Computed values

Crystal, Symmetry, System, Theory, Remark, Result
ZrSeTe, P21/m, at 4 GPa, rev-vdW-DF2, -, N(E) within ~0.2 eV of EF 0.274 states/eV per atom
Cu₂O, Fm3̄m, -, r2SCAN+D4, -, N(E) within ~0.2 eV of EF 1.317 states/eV per atom; avg. Fermi velocity vF 1.089 10⁵ m/s
ordered TiSSe₀.₅Te₀.₅, Cm, at 1 gigapascals, r2SCAN+D3(BJ), -, N(E) within ~0.2 eV of EF 0.272 states/eV per atom
L12 Rh₃V, -, -, vdW-DF-C09, -, N(E) within ~0.2 eV of EF 0.591 states/eV per atom; avg. Fermi velocity vF 4.905 10⁵ m/s
HfTaS2Se2, P-3m1, -, r2SCAN+rVV10, -, N(E) within ~0.2 eV of EF 0.397 states/eV per atom; G_Hill 28.28 GPa; Young's modulus (Voigt–Reuss–Hill average) 68.71 GPa; single-crystal elastic constant C11 145.9 GPa; single-crystal elastic constant C12 30.52 GPa; single-crystal elastic constant C13 9.19 GPa
Mn₂Ag₅Sb, I4/mmm, using the Pd₅Mn₂Sb cell parameters, r²SCAN, -, N(E) within ~0.2 eV of EF 0.407 states/eV per atom; maximum site-projected spin moment 4.145 Bohr magnetons
ScBa₂C₄, I4/mmm, -, GGA-PBEsol, -, N(E) within ~0.2 eV of EF 0.636 states/eV per atom
Cd₂GaFe₃, P4/mmm, -, HSE06, doubtful, N(E) within ~0.2 eV of EF 0.284 states/eV per atom; DOS spin polarization near EF -34.16 %
MgNbRh2, Fm-3m, -, HISS, -, N(E) within ~0.2 eV of EF 0.567 states/eV per atom; avg. Fermi velocity vF 3.851 10⁵ m/s; single-crystal elastic constant C11 113.9 GPa; single-crystal elastic constant C12 253.5 GPa; single-crystal elastic constant C44 85.73 GPa
Pd₅Ag₃, Imm2, -, GGA-PBEsol, -, N(E) within ~0.2 eV of EF 0.912 states/eV per atom
B2 NiTi, Pm-3m, -, GGA-PBEsol, -, N(E) within ~0.2 eV of EF 1.368 states/eV per atom; avg. Fermi velocity vF 3.458 10⁵ m/s
1T-NbSe₂, -, under uniaxial strain of -1.2% in the [11̄00] direction, optB88-vdW, -, N(E) within ~0.2 eV of EF 0.604 states/eV per atom; avg. Fermi velocity vF 4.517 10⁵ m/s